Simulation summary

r2SCAN on HSE06 geometries run on monoclinic Ga2O3, N_O-H_i pair, charge +1, spin 1/2, on the O site with 3 Ga at a mean 1.87 Å, about C1 symmetry, nucleus: Ga with 3 O at 1.80 to 1.94 Å and 1 N at 1.87 Å, 1.87 Å from the atom with the most spin (remark: this charge is never the stable one; the isotropic part lacks core polarization; in a test radical the isotropic part was over 25% off the all-electron value) finished: gallium-69 contact hyperfine constant = -146 MHz, anisotropic part (A∥ − a_iso)/2 of the ⁶⁹Ga hyperfine interaction = 3.24 MHz
r2SCAN on HSE06 geometries run on wurtzite GaN [P6_3mc], N_i defect, charge +2, spin 1/2, about C1 symmetry, nucleus: Ga with 4 N at 1.89 to 2.05 Å, 2.77 Å from the atom with the most spin (remark: the isotropic part lacks core polarization; in a test radical the isotropic part was over 25% off the all-electron value) finished: gallium-69 contact hyperfine constant = 96.7 MHz, anisotropic part (A∥ − a_iso)/2 of the ⁶⁹Ga hyperfine interaction = 22.2 MHz
r2SCAN on HSE06 geometries run on InGaZnO4 [P2/m], Fe_Ga defect, Ga and Zn ordered in rows, charge 0, spin 5/2, about Cs symmetry, nucleus: Ga with 5 O at 1.87 to 2.17 Å, 3.31 Å from the atom with the most spin, mean of 2 alike (remark: the isotropic part lacks core polarization; in a test radical the isotropic part was over 25% off the all-electron value) finished: gallium-69 contact hyperfine constant = 9.05 MHz, anisotropic part (A∥ − a_iso)/2 of the ⁶⁹Ga hyperfine interaction = 0.82 MHz
DFT-HSE06 run on zinc-blende GaP [F-43m], P_i defect, charge 0, spin 1/2, about Cs symmetry, nucleus: Ga with 4 P at 2.24 to 2.40 Å, 2.24 Å from the atom with the most spin (remark: the isotropic part lacks core polarization) finished: gallium-69 contact hyperfine constant = -52.3 MHz, anisotropic part (A∥ − a_iso)/2 of the ⁶⁹Ga hyperfine interaction = -3.17 MHz